First-principles data

Q: What does HSE06 hybrid DFT give for a Ru_Hf center in monoclinic HfO2 in P2_1/c (net spin moment: 1 μB for charge -1, 0 μB for charge -2) (remark: such values missed their lab check)?
A: The photoluminescence linewidth at 0 K for recombination of a conduction-band electron with the defect in charge state -1 is 0.50 eV.